| Compound | Space group | System | Method | Remark | Axial ⁹¹Zr hyperfine coupling b (A∥ = a + 2b) [MHz] |
|---|---|---|---|---|---|
| monoclinic zirconium(IV) oxide | - | tantalum–hydrogen complex (Ta_{Zr}–H_{i}), charge +1, spin 1/2, about C1 symmetry, nucleus: Zr with 7 O at 2.05 to 2.26 Å, 3.54 Å from the atom with the most spin | r²SCAN on HSE06 geometries | hardly checked against measurements for such a metal; this charge is never the stable one; the isotropic part lacks core polarization; in a test radical the isotropic part was over 25% off the all-electron value | 0.49 |
| HfZrO4 | Pc | La on Zr's site next to W on Hf's site, polar orthorhombic phase, Hf and Zr in alternate (001) planes, charge 0, spin 1/2, about C1 symmetry, nucleus: Zr with 7 O at 2.03 to 2.26 Å, 3.48 Å from the atom with the most spin | PBEsol on HSE06 geometries | hardly checked against measurements for such a metal; the isotropic part lacks core polarization | -0.36 |
| monoclinic HfO2 | P21/c | In on Hf's site next to Zr on Hf's site, charge 0, spin 1/2, about C1 symmetry, nucleus: Zr with 7 O at 2.02 to 2.27 Å, part of the defect, 3.87 Å from the atom with the most spin | HSE06 | the isotropic part lacks core polarization | -0.08 |